At the r²SCAN+rVV10 level, C9H6BrNO (No. 15) shows a volume per atom of 11 Å³/atom.
According to DFT-r2SCAN, Mo4NbTi (No. 65) has a plasma frequency ω_p of 6.32 eV, a root-mean-square Fermi velocity of 6.70 ×10⁵ m/s, an electrical resistivity times electron MFP of 8.69 ×10⁻¹⁶ Ω m², a minimum plasma energy ħω_p of 5.06 eV, a maximum plasma energy ħω_p of 6.88 eV and a product of resistivity and electron mean free path along the most favourable axis of 7.40 ×10⁻¹⁶ Ω m².
At the DFT-r2SCAN level, DyGeRh (No. 62) shows an elastic tensor component C11 of 205 GPa, an elastic tensor component C12 of 73.3 GPa, an elastic tensor component C13 of 92.4 GPa, an elastic tensor component C22 of 216 GPa, an elastic tensor component C23 of 118 GPa and an elastic tensor component C33 of 179 GPa.
At the r²SCAN+rVV10 level, PtBr (platinum monobromide) (No. 166) shows a Pt–Br nearest-neighbor distance of 2.58 angstrom and a Pt–Pt nearest-neighbor distance of 2.58 angstrom.
According to DFT-r2SCAN, MgPd3Pt2 (P21/m) has a ΔE_f of -0.4 eV atom⁻¹.
According to DFT-r2SCAN, GaNb2S4 (No. 44) has a ΔE_f of -1.1 eV atom⁻¹.
According to r²SCAN+rVV10, BaAg2SnTeS3 (P1) has an electron DOS mass m_de of 0.31 mₑ, a conduction band effective density of states N_c at room temperature of 4.2e+18 per cm³, a gap to the next-higher conduction band of 1.17 eV, a hole mass of 0.47 mₑ, a m_dh* of 0.50 mₑ and a 300 K effective density of valence-band states N_V of 8.9e+18 per cm³.
According to r²SCAN+U+rVV10, Cl8Fe2Fr (No. 12) has a ΔE_f of -1.1 eV atom⁻¹.